DFT results

Q: What does DFT (r2SCAN) give for orthorhombic V₂RhIr in Cmmm?
A: The magnetic moment is 0.00 μB/atom.